Computed values

We ran rSCAN on Ag2 Ge1 Mg1 Se4 in I-42m and found that its theoretical smallest valence-to-conduction band gap at the same k-point is 0.547 eV. We ran rMGGAC on ordered Li$_{4}$Sn$_{0.5}$Ge$_{0.5}$O$_{4}$ in Amm2 (+4.5% shear, axes [010] and [001]) and found that its theoretical smallest valence-to-conduction band gap at the same k-point is 4.231 eV.